Computed values

With transition-state theory on RPBE//r²SCAN+rVV10, we obtain for the reaction O-ZnMe* + H → O-Zn* + CH4 (ligand's removal by a hydrogen atom; following O-H* + ZnMe2 → O-ZnMe* + CH4; the grafted Zn is bonded to one O of the surface) on alpha-cristobalite SiO2 (101) surface, single silanol coverage 4.9 /nm² (1.63 nm² cell) (remark: not checked against measurements) a log10 of the reaction rate per free site in s⁻¹ from the gas at 1 Torr and 100 °C of -1.8, a log10 of the reaction rate per free site in s⁻¹ from the gas at 1 Torr and 200 °C of -0.4, a log10 of the reaction rate per free site in s⁻¹ from the gas at 1 Torr and 300 °C of 0.6 and a log10 of the reaction rate per free site in s⁻¹ from the gas at 1 Torr and 400 °C of 1.2.